DFT results

As2Ni4Y in P42/mnm, tetragonal, neutral Y monovacancy, 28-site supercell, all Δμ = 0 relative to the elemental phases; PBEsol; formation energy E_f: 3.72 eV
CaInPt2(10-10) surface in P63/mmc, hexagonal, d_slab = 11.8 Å; HSE06; mean density of states in a window of roughly ±0.2 eV centred on EF: 0.297 states/eV per atom
Pd4Pt5Ru in P4/mmm, tetragonal; r2SCAN+SOC (remark: doubtful: it includes the strain energy of another functional's geometry); formation energy per atom: -0.04 eV per atom
AuCu2NiSn2(100) surface in C2/m, monoclinic, d_slab = 6.5 Å; HSE06 (remark: doubtful); mean density of states in a window of roughly ±0.2 eV centred on EF: 0.471 states/eV per atom
ordered Mg0.25Hg0.75Te in Pmn21, orthorhombic, neutral Te monovacancy (site 1 of 3), 32-site supercell, all Δμ = 0 relative to the elemental phases; r2SCAN; formation energy E_f: 1.60 eV
AsP in R-3m, rhombohedral, free-standing 2D crystal, 1-layer-thick film; rVV10; cleaving energy: 0.38 J/m²
Pb6S7Sn in R-3, rhombohedral; MACE-MPA-0 (machine-learned potential); elastic tensor component C44: 36.48 GPa; ν (Hill average): 0.291
AsBiSr3 in Pmmn, orthorhombic; r2SCAN-L (remark: doubtful: it includes the strain energy of another functional's geometry); formation energy per atom: -1.15 eV per atom